Simulation summary

Compound, Space group, Theory, Remark, ΔE_mix vs. Pm Rb3LiAg2Bi2 and Pm Rb3LiAg2Sb2 [meV atom⁻¹]
Ag2 Bi1 Li1 Rb3 Sb1, Pm, BEEF-vdW, doubtful: it includes the strain energy of another functional's geometry, -0.276